DFT results

With GGA-PBEsol, we obtain for monoclinic (P21/c) ZrO2 with La on 6.25% of the cation sites and H on 3.12% of the anion sites (stress-free, one quasi-random Zr30La2O62H2 cell) (remark: not checked against measurements) an average ion-clamped dielectric constant ε∞ of 5.31.

Calculations on t-phase Hf0.5Zr0.5O2 (P42/nmc) with 18.8% Sc (cation-site basis) and 4.69% compensating O vacancies (O-site basis) (stress-free, one quasi-random Hf13Zr13Sc6O61 cell) with GGA-PBEsol (remark: not checked against measurements; the tetragonal cell is distorted, and is tetragonal only on average; nearer to cubic than to tetragonal) yield an average ion-clamped dielectric constant ε∞ of 5.26.

Calculations on t-phase HfO2 (P42/nmc) with 3.12% Ca (cation-site basis) and 1.56% compensating O vacancies (O-site basis) (clamped to the polar phase's (111) plane at +1% biaxial strain, in its own lowest orientation, one quasi-random Hf31CaO63 cell) with GGA-PBEsol (remark: not checked against measurements; the tetragonal cell is distorted, and is tetragonal only on average) yield an average ion-clamped dielectric constant ε∞ of 5.06.

With LDA, we obtain for polar o-HfO2 with 6.25% of the cations replaced by Ni and 3.12% of the O sites left vacant as compensation (stress-free, one quasi-random Hf30Ni2O62 cell) (remark: not checked against measurements; the gap is narrow, which makes responses unsure) an average ion-clamped dielectric constant ε∞ of 5.26.

Calculations on monoclinic (P21/c) HfO2 with La on 12.5% of the cation sites and compensating vacancies on 3.12% of the O sites, with the dopants clustered on neighbouring sites (stress-free, Hf28La4O62 cell) with LDA (remark: not checked against measurements) yield an average ion-clamped dielectric constant ε∞ of 4.93.

Calculations on t-phase Hf0.5Zr0.5O2 (P42/nmc) with 18.8% Yb (cation-site basis) and 4.69% compensating O vacancies (O-site basis) (stress-free, one quasi-random Hf13Zr13Yb6O61 cell) with LDA (remark: not checked against measurements; nearer to cubic than to tetragonal) yield an average ion-clamped dielectric constant ε∞ of 5.16.

With LDA, we obtain for t-phase ZrO2 (P42/nmc) with 18.8% Sb (cation-site basis) and 4.69% compensating O vacancies (O-site basis) (stress-free, one quasi-random Zr26Sb6O61 cell) (remark: not checked against measurements; the tetragonal cell is distorted, and is tetragonal only on average) an average ion-clamped dielectric constant ε∞ of 5.87.

With r²SCAN, we obtain for monoclinic Hf0.75Zr0.25O2, space group P21/c (stress-free, one quasi-random Hf24Zr8O64 cell) (remark: not checked against measurements) an average ion-clamped dielectric constant ε∞ of 4.63.

Calculations on polar o-HfO2 with 6.25% of the cations replaced by Be and 3.12% of the O sites left vacant as compensation (stress-free, one quasi-random Hf30Be2O62 cell) with GGA-PBEsol (remark: not checked against measurements) yield an average ion-clamped dielectric constant ε∞ of 4.95.

Calculations on m-Hf0.5Zr0.5O2 (space group P21/c) with substitutional Al at 6.25% and Gd at 6.25% of cation sites plus charge-compensating vacancies at 3.12% of O sites (stress-free, one quasi-random Hf14Zr14Al2Gd2O62 cell) with HSE (remark: not checked against measurements; a more distorted form of the stress-free monoclinic phase is lower) yield an average ion-clamped dielectric constant ε∞ of 4.25.

With LDA, we obtain for aluminum and tantalum co-doped tetragonal-phase Hf0.5Zr0.5O2 (P42/nmc), at 12.5% and 12.5% of cation sites, respectively (stress-free, one quasi-random Hf12Zr12Al4Ta4O64 cell) (remark: not checked against measurements; the tetragonal cell is distorted, and is tetragonal only on average) an average ion-clamped dielectric constant ε∞ of 5.20.

Calculations on t-phase ZrO2 (P42/nmc) with 3.12% Zn (cation-site basis) and 1.56% compensating O vacancies (O-site basis) (clamped to the polar phase's (001) plane at 0% biaxial strain, in its own lowest orientation, one quasi-random Zr31ZnO63 cell) with GGA-PBEsol (remark: not checked against measurements) yield an average ion-clamped dielectric constant ε∞ of 5.49.